DFT results

reaction Ir(C2H4)2(acac)* → Ir(CH3C(O)CC(CH3)O)(C2H4)2* + H* on Ir(111) precovered with 5.6 NH per nm², 1.61 nm² cell, acac: acetylacetonate by harmonic transition-state theory on r²SCAN+rVV10//rev-vdW-DF2 (remark: the same calculation in rev-vdW-DF2 missed its lab check on clean surfaces' barriers; the layer has a lower arrangement that the search missed; the layer rearranges into a higher form than its reference, and a lower one may exist; the search may have missed a lower arrangement of the layer; may be too fast, as any rise to the separated fragments isn't counted) => log10 of the forward rate constant in s⁻¹ (200 °C) 2.4, log10 of the forward rate constant in s⁻¹ (300 °C) 4.5, log10 of the forward rate constant in s⁻¹ (400 °C) 5.9, log10 of the reaction probability per collision from the gas (300 °C, if the layer doesn't block it) 0.0
cyclo[CH(O)CH2CH2CHCHCH2CH2CH]_ads → cyclo[CCH(O)CH2CH2CHCHCH2CH2]_ads + H_ads at the rhodium (100) surface by harmonic transition-state theory on r²SCAN+rVV10//rev-vdW-DF2 (remark: the same calculation in rev-vdW-DF2 missed its lab check on barriers) => log10 of the forward rate constant in s⁻¹ (200 °C) 13.0, log10 of the forward rate constant in s⁻¹ (300 °C) 13.1, log10 of the forward rate constant in s⁻¹ (400 °C) 13.1, log10 of the backward rate constant in s⁻¹ (300 °C, per site at unit coverages) 5.8